First-principles data

rev-vdW-DF2 predicts that solid Fe(C5H6ClO2)3 (C5H6ClO2 has SMILES CC(=O)C(Cl)=C(C)[O-]) (molecular crystal, space group C2/c, Z = 2 in the primitive cell) has an average Fe–O bond length of 2.019 Å, a closest approach of chlorine and hydrogen atoms in different molecules of 2.68 Å, a nearest H–H distance between neighbouring molecules of 2.25 Å, a closest approach of carbon and hydrogen atoms in different molecules of 2.83 Å and a closest approach of iron and chlorine atoms in different molecules of 4.11 Å.